DFT results

| Compound | Case | Functional | Remark | Result |
|---|---|---|---|---|
| hydroxylated monoclinic HfO₂ (1̄11) facet with 2.3 terminal OH and 2.3 μ-OH groups per nm² | C atom (bonded to H and 2 C; one of 5 alike) of intact adsorbed PhSH, surface concentration Γ = 0.76 nm⁻² | HSE06 ΔSCF on r2SCAN+rVV10 geometries | not checked against measurements | core-level C 1s binding-energy shift (relative to C bonded to H and 2 C in gaseous PhSH, a mean over 5 such atoms) -0.52 eV |
| α-cristobalite SiO2(101) with 2.4 OSiMe3 and 2.4 OH per nm² | C atom (in a molecule with no bond to the surface; bonded to H and 2 C; one of 4 alike) of intact adsorbed benzotriazole, coverage 0.61 per nm² | HSE06 ΔSCF on r2SCAN+rVV10 geometries | not checked against measurements; one of several forms of this termination | core-level C 1s binding-energy shift (relative to C bonded to H and 2 C in gaseous benzotriazole, a mean over 4 such atoms) -0.68 eV |